Simulation summary

3C-SiC in F-43m, Gd on Si's site, charge -1, no free-carrier scattering, 1e20 defects/cm³, 300 K, relaxation-time approximation
functional: PBEsol (partly with r2SCAN force constants) + T-matrix and Boltzmann transport
remark: the same calculation in r2SCAN missed its lab check on dopants that give free carriers; the defect's scattering is probably a little low; from a small supercell, whose images affect the defect strongly
frequency below which phonons carry 50% of the heat: 6.0 THz
phonon mean free path at 50% cumulative thermal conductivity: 81 nm